Crystal & System & Method & Remark & O vacancy filling energy relative to ½F$_{2}$ (q = 0 empty, q = +1 filled, E$_{F}$ at the CBM, negative if exothermic) [eV] & O vacancy filling energy relative to ½F$_{2}$ (q = +2 empty, q = +1 filled, E$_{F}$ at the CBM, negative if exothermic) [eV] \\
\hline
F on O's site in amorphous InGaZnO4 of low density (5.53 g/cm³) & at an O site originally bonded to Ga at 1.90 Å, In at 2.25 Å, In at 2.25 Å, In at 2.32 Å & HISS & a learned potential made the glass; not checked against measurements; one site in one model & -3.14 & -4.47 \\